DFT results

CoAsO<sub>4</sub> (C2/m), P = 6 GPa / rVV10 / calculated E<sub>g</sub>: 1.14 eV
Ca3AuN (Pm-3m), -1.2% uniaxial strain along [001] / optB88-vdW / electronic DOS in a window of about ±0.2 eV centered on the Fermi energy: 0.509 states/eV per atom / total energy per atom referenced to zero strain: 1.193 meV atom⁻¹ / axial stress under uniaxial loading (tensile positive): -1.395 GPa